First-principles data

1. 4-layer hexagonal (4H) form of PrAlO$_{3}$, stress-free, space group P31c: r²SCAN+rVV10 (remark: not checked against measurements; the 4H hexagonal cell's phonons weren't tested) ⟨Pr–X⟩ bond length 2.622 angstrom, effective number of neighbours coordinating praseodymium 10.1, ⟨Al–X⟩ bond length 1.883 angstrom, effective number of neighbours coordinating aluminum 5.9